Simulation summary

| compound | symmetry | system | functional | remark | result | experimental value |
|---|---|---|---|---|---|---|
| Pd3B | Pnma, No. 62 | - | DFT-r2SCAN | - | formation energy from the elements -0.27 eV per atom | - |
| PdGeSb | Pbca, No. 61 | - | RPBE | on (001) | RPBE potential of zero charge U_PZC -0.10 V; electrochemical double layer capacitance per unit area at the RPBE level 15.7 μF/cm² | - |
| ScIBr2 | C2/m, No. 12 | - | r2SCAN+rVV10 | - | D_calc 4.15 g/cm3; formation energy with respect to competing phases 5 meV/atom; atomization energy per atom 3.91 eV per atom | - |
| rhombohedral Sb2Se3 | R-3m | - | DFT-HSE06 | - | calculated bandgap energy 0.38 eV | Sb2Se3 (orthorhombic, Pnma): band gap = 1.2 eV |
| CaPo | Fm-3m | start: HSE06 | G0W0@HSE06 | - | min. E_g^dir (G0W0, HSE06 start) 3.14 eV; minimum direct gap minus fundamental gap (G0W0 on HSE06) 0.23 eV | - |
| TbFeO3 (100) | Pnma, No. 62 | - | HSE06, as a correction to r2SCAN+U+rVV10 | about 0.7 eV less on a face of like energy; 4f levels left out | IP (HSE06) 6.87 eV; HSE06 electron affinity of the most stable surface 3.23 eV | - |
| Ba3Lu4O9 (01-15) | R32, No. 155 | - | r2SCAN+rVV10 | - | surface energy per unit area 1.31 J m-2 | - |
| In3Te2Se | I4/mmm | - | r2SCAN+rVV10 | - | volume per atom 28.1 Å³ per atom | - |
| Zr4Pd2N | Fd-3m | (111) surface | DFT-r2SCAN | on the Zr3N side of (111), O next to Zr, H to N | r²SCAN co-adsorption energy of adjacent H2O fragments -2.23 eV | - |
| InIrO4 | Cmmm, No. 65 | - | DFT-PBEsol | - | bulk modulus B_0 192 GPa | - |
| Ca4Ta2O9 | P-3c1, No. 165 | - | DFT-r2SCAN | - | hole polaron level above the VBM 2.32 eV; self-trapping energy of the hole polaron 0.91 eV | - |
| Cd4GeSe6 | Cc, No. 9 | neutral Cd vacancy | r2SCAN+rVV10 | - | net moment change per monovacancy (ΔM_vac) 0.00 Bohr magnetons | - |